CH$_{3}$OH* dissociation to CH$_{2}$OH* + H* on CO/Rh(211) with 9.4 CO species/nm², simulation cell of 1.07 nm² in the surface plane by rev-vdW-DF2 (remark: the barrier may be far too high, as the path may not begin at the reactant's lowest pose) -> TS C···H distance (bond cleavage) 1.63 angstrom, imaginary frequency of the transition state (magnitude, rigid slab) 821 cm^-1, net Bader charge of the adsorbate at the transition state 0.24 e, zero-point vibrational energy correction to the forward reaction barrier -0.18 eV
Ir(acac)(CO)$_{2}$(ads) → Ir(CH$_{3}$C(O)CC(CH$_{3}$)O)(CO)$_{2}$(ads) + H(ads) on Ir(211) at a preadsorbed CO coverage of 7.7 nm⁻², 1.82 nm² cell, acac: acetylacetonate by harmonic transition-state theory on r²SCAN+rVV10//rev-vdW-DF2 (remark: the same calculation in rev-vdW-DF2 missed its lab check on clean surfaces' barriers; the barrier may be far too high, as the path may not begin at the reactant's lowest pose; may be too fast, as any rise to the separated fragments isn't counted) -> log₁₀ of the reaction probability per gas-surface collision at 300 °C, without blocking by the layer 0.0